Simulation summary

Formula; System; Theory; Remark; Result
clean (110) facet of W; "reaction Si2Cl6 → Si(SiCl3)Cl2* + Cl* at a full inhibitor layer of aniline (bound by aniline → C6H6N* + ½ H2; 2.0 per nm²), less one molecule per cell,, 1.48 nm² cell, gas at 10 Pa"; transition-state theory on r2SCAN+rVV10; "not checked against measurements; an upper limit; with estimated vibrations"; log10 of the fraction of impinging molecules that react at 400 °C 0.0
a-Ta₂O₅ slab with 4.7 surface OH per nm²; reaction O-H* + Hf(NMe2)4 → O-Hf(NMe2)3* + HNMe2 (Hf(NMe2)4 = tetrakis(dimethylamido)hafnium), 1.27 nm² cell, gas at 10 Pa; transition-state theory on rev-vdW-DF2//r2SCAN+rVV10; "this method missed its lab check on sticking probabilities; an upper limit; no saddle was found; one patch of a glass that a learned potential made; the slab has a lower form; with estimated vibrations"; log10 of the fraction of impinging molecules that react at 250 °C 0.0